Simulation summary

* SrZrPd2 (space group #123), biaxial ε_∥ = -0.5%, (001) plane: DFT (PBEsol) lowest zone-center optical phonon frequency (negative if imaginary) 67.16 cm⁻¹